Computed values

We ran LAK on r2SCAN geometries on a Zn atom (bonded to 5 O; 3.49 Å from the defect) at interstitial H (charge -1; as a hydroxyl; nearest metals Ga at 2.4 Å, In at 2.5 Å, Zn at 2.5 Å, In at 2.8 Å and In at 2.8 Å) in amorphous InGaZnO4 quenched at 270 K/ps (remark: such values missed their lab check; a learned potential made the glass; metals trap two of the electrons, and in HSE06 such forms are almost never as stable as charge +1; includes a lasting rearrangement of the glass; the sign means little, as η is near 1) and found that its quadrupole coupling C_Q of ⁶⁷Zn is 12.8 MHz.

When a Zn atom (neighbours O at 1.86, 1.90 and 1.96 Å; nearest metal Zn at 2.72 Å; 2.11 Å from the defect) at an O vacancy (charge +2; the missing O was bonded to 2 In and 2 Zn; nearest metals Zn at 2.1 Å, In at 2.1 Å, In at 2.5 Å, Zn at 2.7 Å and Zn at 3.3 Å) in amorphous In-Ga-Zn oxide (In:Ga:Zn = 1:1:2) is calculated with r2SCAN (remark: such values missed their lab check; a learned potential made the glass), the quadrupole coupling C_Q of ⁶⁷Zn is 45.9 MHz and the field-gradient asymmetry η is 0.63.

When a Zn atom (bonded to 4 O at 1.94 to 2.05 Å) in amorphous In-Zn oxide (In:Zn = 1:2) (defect-free, quenched sample 1) is calculated with r2SCAN with semicore states (remark: such values missed their lab check; a learned potential made the glass), the quadrupole coupling C_Q of ⁶⁷Zn is 20.5 MHz.

When a Zn atom (bonded to 4 O; 2.48 Å from the defect) at an O vacancy (charge 0; the missing O was bonded to 1 In, 1 Ga and 1 Zn; nearest metals Ga at 1.4 Å, In at 1.8 Å, Zn at 2.5 Å, In at 3.5 Å and In at 3.5 Å) in amorphous indium gallium zinc oxide with an atomic ratio of In:Ga:Zn = 1:1:4 is calculated with LAK on r2SCAN geometries (remark: such values missed their lab check; a learned potential made the glass), the quadrupole coupling C_Q of ⁶⁷Zn is 19.8 MHz.

We ran r2SCAN on a Zn atom (bonded to 5 O at 1.91 to 2.24 Å) in amorphous indium gallium zinc oxide with an atomic ratio of In:Ga:Zn = 5:1:3 (melt-quench model no. 2, without defects) (remark: such values missed their lab check; a learned potential made the glass) and found that its quadrupole coupling C_Q of ⁶⁷Zn is 20.5 MHz and its field-gradient asymmetry η is 0.66.

When a Zn atom (neighbours O at 1.94, 1.95, 1.95 and 2.06 Å; nearest metal Ga at 3.10 Å; 2.58 Å from the defect) at interstitial H (charge +1; as a hydroxyl; nearest metals Zn at 2.5 Å, In at 2.5 Å, Ga at 2.5 Å, Zn at 2.6 Å and In at 2.7 Å) in amorphous indium gallium zinc oxide with an atomic ratio of In:Ga:Zn = 1:3:2 is calculated with r2SCAN (remark: such values missed their lab check; a learned potential made the glass), the quadrupole coupling C_Q of ⁶⁷Zn is 18.5 MHz and the field-gradient asymmetry η is 0.36.

We ran HSE06 on r2SCAN geometries on a Zn atom (bonded to 3 O; to 4 O without the defect; 2.33 Å from the defect) at an O vacancy holding one H (charge +1; as H on metal; the missing O was bonded to 1 Ga and 3 Zn; nearest metals Zn at 1.8 Å, Zn at 1.9 Å, Zn at 2.3 Å, Ga at 2.8 Å and Zn at 3.3 Å) in amorphous indium gallium zinc oxide with an atomic ratio of In:Ga:Zn = 1:3:6 (remark: such values missed their lab check; a learned potential made the glass) and found that its quadrupole coupling C_Q of ⁶⁷Zn is 47.8 MHz.

We ran HSE06 on r2SCAN geometries on a Zn atom (bonded to 4 O; 2.45 Å from the defect) at interstitial H (charge -1; as a hydroxyl; nearest metals Zn at 2.3 Å, Zn at 2.5 Å, In at 2.8 Å, In at 2.8 Å and Zn at 2.9 Å) in amorphous indium gallium zinc oxide with an atomic ratio of In:Ga:Zn = 3:1:2 (remark: such values missed their lab check; a learned potential made the glass; it may ionize in a larger cell; metals trap two of the electrons, and in HSE06 such forms are almost never as stable as charge +1) and found that its quadrupole coupling C_Q of ⁶⁷Zn is -24.7 MHz.

When a Zn atom (bonded to 4 O; 3.57 Å from the defect) at an O vacancy holding one H (charge -1; as H on metal; the missing O was bonded to 1 In, 1 Ga and 2 Zn; nearest metals Zn at 1.9 Å, Ga at 1.9 Å, In at 2.2 Å, Zn at 2.3 Å and Zn at 3.4 Å) in amorphous In-Ga-Zn oxide (In:Ga:Zn = 5:1:6) is calculated with r2SCAN (remark: such values missed their lab check; a learned potential made the glass; it may ionize in a larger cell; metals trap two of the electrons, and in HSE06 such forms are almost never as stable as charge +1), the quadrupole coupling C_Q of ⁶⁷Zn is 20.5 MHz and the field-gradient asymmetry η is 0.46.

When a Zn atom (bonded to 5 O at 1.95 to 2.20 Å) in amorphous In-Zn mixed oxide with a molar In-to-Zn ratio of 1:3 (melt-quench model no. 3, without defects) is calculated with LAK on r2SCAN geometries (remark: such values missed their lab check; a learned potential made the glass), the quadrupole coupling C_Q of ⁶⁷Zn is -18.2 MHz.

When a Zn atom (bonded to 4 O; 2.93 Å from the defect) at interstitial H (charge -1; as a hydroxyl; nearest metals In at 2.5 Å, In at 2.8 Å, In at 2.8 Å, Ga at 2.8 Å and Zn at 2.9 Å) in amorphous indium gallium zinc oxide with an atomic ratio of In:Ga:Zn = 10:1:1 is calculated with r2SCAN (remark: such values missed their lab check; a learned potential made the glass; it may ionize in a larger cell; metals trap two of the electrons, and in HSE06 such forms are almost never as stable as charge +1; includes a lasting rearrangement of the glass), the quadrupole coupling C_Q of ⁶⁷Zn is -16.9 MHz and the field-gradient asymmetry η is 0.73.

When a Zn atom (bonded to 4 O at 1.92 to 2.29 Å) in amorphous indium gallium zinc oxide with an atomic ratio of In:Ga:Zn = 1:4:1 (melt-quench model no. 1, without defects) is calculated with HSE06 on r2SCAN geometries (remark: such values missed their lab check; a learned potential made the glass), the quadrupole coupling C_Q of ⁶⁷Zn is 34.1 MHz.

When a Zn atom (neighbours O at 1.94, 1.97 and 1.99 Å; H at 1.70 Å; nearest metal In at 2.97 Å; 1.7 Å from the defect) at an O vacancy holding one H (charge +1; as H on metal; the missing O was bonded to 1 In, 1 Ga and 2 Zn; nearest metals Zn at 1.8 Å, Zn at 2.1 Å, In at 2.5 Å, Ga at 2.9 Å and Zn at 3.4 Å) in amorphous indium gallium zinc oxide with an atomic ratio of In:Ga:Zn = 4:2:3 is calculated with r2SCAN (remark: such values missed their lab check; a learned potential made the glass), the quadrupole coupling C_Q of ⁶⁷Zn is 16.7 MHz and the field-gradient asymmetry η is 0.15.

We ran r2SCAN on a Zn atom (bonded to 4 O; 3.33 Å from the defect) at an O vacancy holding two H (charge +2; as one H on metal and a hydroxyl; the missing O was bonded to 1 Ga and 3 Zn; nearest metals Ga at 1.9 Å, Zn at 1.9 Å, Zn at 2.1 Å, Zn at 2.8 Å and Zn at 3.3 Å) in amorphous Ga-Zn mixed oxide with a molar Ga-to-Zn ratio of 1:2 (remark: such values missed their lab check; a learned potential made the glass; the sign means little, as η is near 1) and found that its quadrupole coupling C_Q of ⁶⁷Zn is 17.2 MHz and its field-gradient asymmetry η is 0.94.

We ran r2SCAN with semicore states on a Zn atom (bonded to 5 O at 1.99 to 2.38 Å) in amorphous In-Zn oxide (In:Zn = 1:1) (defect-free, quenched sample 3) (remark: such values missed their lab check; a learned potential made the glass) and found that its quadrupole coupling C_Q of ⁶⁷Zn is -14.4 MHz.